DFT results

alpha-TiNBr (Pmmn), at 600 K | r2SCAN+rVV10 | a-axis phonon thermal conductivity κph: 7.8 W/(m·K) | κL,b: 5.7 W/(m·K) | lattice thermal conductivity along the c axis: 0.65 W/(m·K)